Computed values

With rev-vdW-DF2, we obtain for InYSe3 (space group P3m1) a volume of 29 Å3/atom. Calculations on WS3 (space group P4/ncc) with r2SCAN yield a volume of 25 Å3/atom. With rSCAN, we obtain for W2VHf (space group F-43m) a volume of 16 Å3/atom. With HSE06, we obtain for GaAg2Ba (space group R-3m) a volume of 27 Å3/atom. Calculations on Zn2GaGe (space group R3m) with rev-vdW-DF2 yield a volume of 19 Å3/atom. Calculations on RbAsTe2 (space group R3m) with TPSS yield a volume of 35 Å3/atom. With SOGGA, we obtain for CoRhSrAs2 (space group I-4m2) a volume of 18 Å3/atom. Calculations on WMo5 (space group P-3m1) with PET-OMat-S (machine-learned potential) yield a volume of 16 Å3/atom.